Computed values

When the (100) surface plane of Ag2GaBO4 (space group I-4) (4.8 Å slab) is calculated with r²SCAN, the surface energy γ is 0.71 J/m^2.